Calculated properties

Task: estimate the ωB97X-D3(BJ) result for the gas-phase W(CH3)6 + BH3 ligand-exchange product complex before dissociation into WH(CH3)5 and BH2CH3 (total electron spin 0).
Answer: r(W–C) of the scissile bond 3.74 angstrom, Mayer bond order for the tungsten–carbon bond that undergoes cleavage in the reaction 0.00, r(B–H) of the scissile bond 1.32 angstrom, Mayer bond order for the boron–hydrogen bond that undergoes cleavage in the reaction 0.49, separation of the tungsten and hydrogen atoms between which the reaction forms a bond 1.89 angstrom and bond order (Mayer) of the W–H bond formed on going from reactants to products 0.43

Task: estimate the ωB97X-D3(BJ) result for the gas-phase ligand exchange W(CH3)6 + Zn(C2H5)2 → W(C2H5)(CH3)5 + Zn(C2H5)(CH3).
Answer: bond length r(W–C) (reactant 1, reacting bond) 2.13 angstrom, Mayer bond index for the W-C bond that reacts in the first reactant 1.09, first reactant's Hirshfeld charge on tungsten 0.64 e, reacting Zn-C bond distance in reactant 2 1.96 angstrom, Zn–C Mayer bond order in the second reactant (reacting bond) 0.97 and Hirshfeld atomic charge q(Zn) in the second reactant 0.48 e

Task: estimate the ωB97X-D3(BJ) result for W(CH3)2F4 + Al(CH3)3 → W(CH3)3F3 + Al(CH3)2F (gas-phase ligand exchange).
Answer: newly formed W–C bond distance in product 1 2.13 angstrom, MBO of the newly formed W–C bond in product 1 1.05, q_W (Hirshfeld, product 1) 0.80 e, Al-F distance (new bond, second product) 1.67 angstrom, Mayer bond order of the new Al-F bond in the second product 1.06 and Hirshfeld charge on Al in the second product 0.65 e